Simulation summary

PBEsol predicts that ordered CsCl0.6Br0.4 (space group Immm) has a mean atomic volume of 43.3 A^3/atom.
SevenNet-l3i5 (machine-learned potential) predicts that CoRu3Ni2Si3 (space group I-4m2) has a heat of formation of -0.01 eV/atom.